1. bilayer of GaSe-type Ga2SSe (Se-Ga-Ga-S from the bottom) on H-MoTe2 sliding from AbA BaaB to AbA CbbC stacking, stacking written from the bottom layer up, anion sites capitalized, lattice mismatch fully accommodated by strain: DFT-LDA (remark: not checked against measurements) peak interlayer shear stress (out of AbA BaaB stacking) 547 MPa
2. a bilayer of MoSSe (Se-Mo-S from the bottom) on WSe2 sliding from AbA BcB to AbA CaC stacking, sites lettered from the bottom, anions in capitals, strained to a common lattice: DFT-LDA (remark: not checked against measurements) peak interlayer shear stress (out of AbA BcB stacking) 564 MPa